formula & symmetry & functional & result \\
\hline
Pt$_{13}$Fe$_{3}$ & Amm2 & r²SCAN with spin–orbit coupling & magnetocrystalline anisotropy constant 1.28 MJ/m³; E$_{MAE}$ 0.64 meV per magnetic atom; anisotropy field B$_{a}$ 4.3 T \\
olivine-type Mn$_{2}$SiS$_{4}$ & Pnma & r²SCAN with spin–orbit coupling & magnetocrystalline anisotropy constant 0.028 MJ/m³; E$_{MAE}$ 0.012 meV per magnetic atom \\
V4Cr2Ga & R-3m & r²SCAN with spin–orbit coupling & magnetocrystalline anisotropy constant 0.43 MJ/m³; E$_{MAE}$ 0.042 meV per magnetic atom \\
V3Cr2Al & P4/mmm & r²SCAN with spin–orbit coupling & magnetocrystalline anisotropy constant -0.62 MJ/m³; E$_{MAE}$ -0.063 meV per magnetic atom \\